Task: estimate the r²SCAN+rVV10 result for an Ga3≡N• dangling bond near the Al<sub>2</sub>O<sub>3</sub>/GaN(0001) interface (1.1 Å into the GaN from interface 2, the N face, (000-1), of GaN against Al2O3, total charge 0, reaction: N• + H2 → N-H + H) (remark: one path at one site in one model; the released atom ends up bonded, not free; a doubtful saddle; no saddle lies above both ends; not checked against measurements).
Answer: saddle-point energy relative to the neutral dangling bond and H<sub>2</sub> at infinite separation 0.48 eV